Simulation summary

* (010)-oriented BaCuSn surface in C2/m, #12, film thickness 4.4 Å: DFT-HSE06 calculated E_gap 0.00 eV
* Ta6WMo in I4/mmm: DFT-r2SCAN lattice constant a 4.600 angstrom, c lattice constant 13.14 angstrom
* V5O12 in P1, #1, titanium dopant on a vanadium site (Ti(V)) (site 5 of 5), Ti doping level: 20%: TM total magnetization of the cell 0.000 μ_B, largest on-site spin moment 0.000 μ_B
* MoVTe4 in Cm, #8, 2D form, 2 ML: DFT-r2SCAN DOS within ~0.2 eV of EF 0.477 states/eV per atom